Computed values

Within PBEsol, triclinic SnSi3SSe7 (No. 1) (remark: doubtful: it includes the strain energy of another functional's geometry) is found to have a mixing enthalpy with respect to C2 Sn4SSe7 and C2 Si4SSe7 of -0.588 meV atom⁻¹.